Simulation summary

We ran PBEsol on RbO4Cl in P42/nmc and found that its G_Hill is 4.78 GPa, its Young's modulus (Voigt–Reuss–Hill average) is 12.95 GPa, its elastic modulus C11 is 28.03 GPa, its elastic modulus C12 is 9.89 GPa and its elastic modulus C13 is 5.43 GPa.
We ran PET-MAD-S 1.6 (machine-learned potential) on TaIr3Al2 in P4/mmm and found that its G_Hill is 124.0 GPa, its Young's modulus (Voigt–Reuss–Hill average) is 313.5 GPa, its elastic modulus C11 is 411.4 GPa, its elastic modulus C12 is 107.4 GPa, its elastic modulus C13 is 150.8 GPa and its elastic modulus C33 is 349.9 GPa.
We ran MACE-MPA-0 (machine-learned potential) on ordered Mg0.75Cd0.25O in R-3m and found that its G_Hill is 82.59 GPa, its Young's modulus (Voigt–Reuss–Hill average) is 208.0 GPa, its elastic modulus C11 is 262.7 GPa, its elastic modulus C12 is 85.15 GPa, its elastic modulus C13 is 78.83 GPa and its elastic modulus C33 is 285.3 GPa.
We ran PET-OMat-S (machine-learned potential) on Na2LiCa6N3Te3 in C2/m and found that its G_Hill is 39.23 GPa, its Young's modulus (Voigt–Reuss–Hill average) is 93.19 GPa, its ν_VRH is 0.188, its polycrystalline P-wave velocity is 5.298 km/s, its isotropic aggregate VS is 3.285 km/s and its Debye temperature ΘD from the average sound velocity is 385.6 K.
When Mg7NiO8 in P4/mmm is calculated with SevenNet-l3i5 (machine-learned potential), the G_Hill is 97.96 GPa, the Young's modulus (Voigt–Reuss–Hill average) is 242.7 GPa, the elastic modulus C11 is 259.4 GPa, the elastic modulus C12 is 101.2 GPa, the elastic modulus C13 is 100.9 GPa and the elastic modulus C33 is 270.5 GPa.
When Gd2WO6 in I-42m is calculated with CHGNet 0.3.0 (machine-learned potential), the G_Hill is 15.90 GPa, the Young's modulus (Voigt–Reuss–Hill average) is 45.48 GPa, the elastic modulus C11 is 134.3 GPa, the elastic modulus C12 is 100.7 GPa, the elastic modulus C13 is 86.97 GPa and the elastic modulus C33 is 165.5 GPa.
We ran SG4 on Zn3Hg3Se5Te in P3m1 and found that its G_Hill is 17.40 GPa, its Young's modulus (Voigt–Reuss–Hill average) is 47.06 GPa, its elastic modulus C11 is 76.56 GPa, its elastic modulus C12 is 38.86 GPa, its elastic modulus C13 is 38.26 GPa and its elastic modulus C33 is 96.35 GPa.
We ran SevenNet-l3i5 (machine-learned potential) on CoNiAg2 in P-6m2 and found that its G_Hill is 41.18 GPa, its Young's modulus (Voigt–Reuss–Hill average) is 112.4 GPa, its elastic modulus C11 is 213.4 GPa, its elastic modulus C12 is 140.5 GPa, its elastic modulus C13 is 81.94 GPa and its elastic modulus C33 is 215.4 GPa.
We ran PET-OMat-S (machine-learned potential) on CoPd in Pmma (under 20 GPa) and found that its G_Hill is 113.4 GPa, its Young's modulus (Voigt–Reuss–Hill average) is 308.5 GPa, its ν_VRH is 0.360, its polycrystalline P-wave velocity is 6.714 km/s, its isotropic aggregate VS is 3.136 km/s and its Debye temperature ΘD from the average sound velocity is 460.4 K.
We ran rVV10 on SnFBr in P21/m and found that its G_Hill is 7.42 GPa, its Young's modulus (Voigt–Reuss–Hill average) is 19.88 GPa and its ν_VRH is 0.339.
When InV4Cu3O12 in Im-3 is calculated with PET-OMat-S (machine-learned potential), the G_Hill is 61.55 GPa, the Young's modulus (Voigt–Reuss–Hill average) is 167.6 GPa, the elastic modulus C11 is 303.9 GPa, the elastic modulus C12 is 151.2 GPa, the elastic modulus C44 is 53.29 GPa and the ν_VRH is 0.362.
When Y2ScTiO6 in R-3 is calculated with SevenNet-l3i5+D3(BJ) (machine-learned potential), the G_Hill is 51.63 GPa, the Young's modulus (Voigt–Reuss–Hill average) is 135.8 GPa, the elastic modulus C11 is 274.0 GPa, the elastic modulus C12 is 139.2 GPa, the elastic modulus C13 is 68.85 GPa and the elastic modulus C33 is 125.4 GPa.
When Pb4CaO5 in I4/m is calculated with MACE-MPA-0 (machine-learned potential), the G_Hill is 21.64 GPa, the Young's modulus (Voigt–Reuss–Hill average) is 56.56 GPa, the elastic modulus C11 is 66.42 GPa, the elastic modulus C12 is 25.78 GPa, the elastic modulus C13 is 44.37 GPa and the elastic modulus C33 is 103.1 GPa.
When YbCo2O4 in P2/m is calculated with PET-OMat-S (machine-learned potential), the G_Hill is 51.80 GPa, the Young's modulus (Voigt–Reuss–Hill average) is 138.0 GPa, the highest Γ-point phonon frequency of the simulation cell is 613.1 cm^-1, the ν_VRH is 0.332, the polycrystalline P-wave velocity is 5.464 km/s and the isotropic aggregate VS is 2.739 km/s.
We ran rev-vdW-DF2 on silicon monotelluride in Cmc21 (Cmc2₁ starting structure) and found that its G_Hill is 18.56 GPa, its Young's modulus (Voigt–Reuss–Hill average) is 45.63 GPa and its ν_VRH is 0.229.
When tungsten(VI) oxytetrachloride in I4 is calculated with rev-vdW-DF2, the G_Hill is 11.15 GPa, the Young's modulus (Voigt–Reuss–Hill average) is 27.30 GPa, the elastic modulus C11 is 17.67 GPa, the elastic modulus C12 is 9.64 GPa and the elastic modulus C13 is 8.16 GPa.